Calculated properties

Within r²SCAN+rVV10, SnCs2I2Cl2 [Fmm2, #42] is found to have a density of 4.05 g/cm³, an energy above competing phases of -8 meV/atom and a cohesive energy of 3.11 eV/atom.